Computed values

compound; space group; system; method; remark; result
clean Ru(0001) surface; -; "surface Ru atom (bonded to 9 Ru, and to C and O of the adsorbate; 0.1 Å above the adsorbate-free surface's top heavy atom) beside intact adsorbed acetone, surface coverage 0.99 nm⁻²"; RPBE ΔSCF on r2SCAN+rVV10 geometries; -; "core-level Ru 3d5/2 binding energy (from the Fermi level, calibrated to one measured line) 279.87 eV; core-level Ru 3d5/2 binding-energy shift (relative to the substrate's own line) -0.12 eV"
the gas-phase reaction SnH2Et2 → SnHEt2 + H; -; -; a collision-limit estimate on CCSD(T)//PBE0-D3(BJ); not checked against measurements; "log10 of an upper bound on the high-pressure rate constant in s⁻¹ (200 °C) -18.3; log10 of an upper bound on the high-pressure rate constant in s⁻¹ (300 °C) -12.1; log10 of an upper bound on the high-pressure rate constant in s⁻¹ (400 °C) -7.8"
first-order saddle point on the gas-phase protolysis pathway from SiH₂Cl₂ + N₂H₄ to SiH₂ClNHNH₂ + HCl; -; on the singlet potential energy surface; ωB97X-D3(BJ); -; "magnitude of the imaginary frequency 220 cm-1; total Hirshfeld charge on the first reactant's atoms -0.24 e"
gaseous GeMe2F2; -; name: difluorodimethylgermane; binary-encounter-Bethe (BEB) theory on Hartree-Fock orbitals with an ωB97M-V threshold; not checked against measurements; "total electron-impact ionization cross section at 100 eV 9.75 Å²; total electron-impact ionization cross section at 200 eV 8.22 Å²; total electron-impact ionization cross section at 500 eV 5.07 Å²; total electron-impact ionization cross section at 1000 eV 3.14 Å²"
methylated a-SiO₂ slab modeling SiOCH, bearing 2.8 Si-CH₃ groups and 1.4 OH groups per nm²; -; phenol adsorbed, 1.45 nm² periodic slab model; HSE06-D3(BJ)//r2SCAN+rVV10; "not checked against measurements; one patch of a glass that a learned potential made; the slab may have a lower form"; molecular adsorption energy (negative if bound) -0.93 eV
IrAl; Pm-3m; interstitial H, most stable site, H next to 2 Ir and 4 Al; DFT-r2SCAN; the real crystal is probably full of vacancies, unlike this ideal one; "Bader charge of H -0.28 e; Bader volume of H 3.2 Å³"
F + As system (two neutral atoms in free space); -; lowest potential curve found, separated-atom asymptote set to zero; scalar-relativistic CCSD(T); not checked against measurements; "interaction energy (0.5 Å apart) 599.9 eV; interaction energy (0.6 Å apart) 343.7 eV; interaction energy (0.7 Å apart) 208.2 eV; interaction energy (0.8 Å apart) 122.6 eV; interaction energy (0.9 Å apart) 69.54 eV; interaction energy (1 Å apart) 37.82 eV"
otherwise clean AlN(11-20); -; "reaction OH* → O* + H* (decomposition of an adsorbed fragment; the group's H moves to a surface N atom that is three or more bonds from its site, and its O atom bonds to a surface Al atom that is two bonds from its site) at two bonded surface atoms (Al-OH and N-H), computational cell spanning 1.07 nm^2"; RPBE//r2SCAN+rVV10; r2SCAN+rVV10 missed its lab check on barriers; "activation barrier 1.38 eV; reverse barrier 0.15 eV"
B on S's site in free-standing monolayer 2H-MoS2; -; -; r2SCAN+rVV10 + SOC; such values missed their lab check; "transition level above valence band (+1/0) -0.25 eV; transition level below conduction band (+1/0) 1.98 eV; transition level relative to the vacuum level (+1/0) -6.37 eV; transition level above valence band (0/-1) 0.68 eV; transition level below conduction band (0/-1) 1.05 eV; transition level relative to the vacuum level (0/-1) -5.44 eV"
gaseous GeMe2(SiH3); -; name: dimethyl(silyl)germanium; binary-encounter-Bethe (BEB) theory on Hartree-Fock orbitals with an ωB97M-V threshold; not checked against measurements; "total electron-impact ionization cross section at 8 eV 0.158 Å²; total electron-impact ionization cross section at 10 eV 0.596 Å²; total electron-impact ionization cross section at 12 eV 1.28 Å²; total electron-impact ionization cross section at 15 eV 2.84 Å²; total electron-impact ionization cross section at 20 eV 6.29 Å²; total electron-impact ionization cross section at 30 eV 10.9 Å²"
bare W(110); -; "reaction MoO2Cl2 → MoO2Cl* + Cl* at a full inhibitor layer of butanal (bound by butanal → C4H7O* + ½ H2; 4.0 per nm²), less one molecule per cell,, 1.48 nm² cell"; rev-vdW-DF2//r2SCAN+rVV10; "not checked against measurements; an unconfirmed saddle"; "transition-state energy (relative to the separated reactants) -3.57 eV; activation barrier (from the adsorbed state) 0.10 eV"
C; Fd-3m; Al on C's site, charge +1, 2 unpaired electrons, no free-carrier scattering, 1e20 defects/cm³; HSE06 (partly with r2SCAN force constants) + T-matrix and Boltzmann transport; "the same calculation in r2SCAN missed its lab check on dopants that give free carriers; leaves out scattering by the defect's spin or reorientation; rough, as its spin state depends on the k-points"; "mean phonon-defect scattering rate from the mass change alone (4 THz) 0.067 ns⁻¹; mean phonon-defect scattering rate from the mass change alone (6 THz) 0.39 ns⁻¹; mean phonon-defect scattering rate from the mass change alone (8 THz) 1.5 ns⁻¹; mean phonon-defect scattering rate from the mass change alone (12 THz) 16 ns⁻¹; mean phonon-defect scattering rate from the mass change alone (16 THz) 92 ns⁻¹; mean phonon-defect scattering rate from the mass change alone (24 THz) 55 ns⁻¹"